Computed values

Task: estimate the r2SCAN+rVV10 result for Li$_{4}$RaBi$_{2}$ (space group R$\bar{3}$m).
Answer: principal EFG component V$_{zz}$ at the Ra site -10.2 ×10²¹ V/m², EFG asymmetry parameter η at the Ra site 0.00, principal EFG component V$_{zz}$ at the Bi site 6.66 ×10²¹ V/m², EFG asymmetry parameter η at the Bi site 0.00, magnitude of the Bi quadrupole coupling constant 67.9 MHz and highest Bi NQR frequency 11.3 MHz